First-principles data

compound; system; method; remark; C_Q(¹⁷O) [MHz]; asymmetry parameter of the nuclear quadrupole interaction
melt-quenched amorphous InGaZnO4 (quench rate 3 K/ps); "O atom (bonded to 1 In and 2 Ga; 3.10 Å from the defect) at an O vacancy holding one H (charge +1; as H on metal; the missing O was bonded to 3 In and 1 Zn; nearest metals Zn at 2.0 Å, In at 2.0 Å, In at 2.7 Å, In at 3.1 Å and Ga at 3.3 Å)"; DFT-r2SCAN; "such values missed their lab check; a learned potential made the glass"; 4.26; 0.72